Simulation summary

PBE+D3(BJ) predicts that a sheet of SrZrTe6 (Amm2) (2 layers) has a computed band-gap energy of 0.00 eV.

PBEsol+U gives ordered Mg₀.₅Zn₀.₅O (R3̄m) a computed band-gap energy of 2.93 eV. Experiment gives Mg0.5Zn0.5O (alloy) a band gap of 4.5 eV (film, metastable solid solution).

HSEsol predicts that ordered Cd₀.₅Hg₀.₅Te(112̄0) (P3m1) (t_film = 4.6 Å) has a computed band-gap energy of 2.58 eV.

optB86b-vdW predicts that HfGeO₄(100) (Cmmm) (t_film = 9.8 Å) has a computed band-gap energy of 0.58 eV.